Computed values

Compound	Space group	Theory	Result
GaAl5P4As2	Cm	r2SCAN	lattice constant a 14.52 Å; lattice constant b 3.908 Å; c-axis lattice parameter 9.328 Å; density 3.119 g/cm³; mean distance to the closest neighbouring atom 2.382 Å; ∠(a, c) of the conventional cell 105.8 degrees
NbTa5	P-3m1	r2SCAN	density 15.27 g/cm³; mean distance to the closest neighbouring atom 2.847 Å; lattice constant a 4.683 Å; c-axis lattice parameter 5.715 Å; average nearest-neighbor distance at the 8-coordinate Nb site 2.857 Å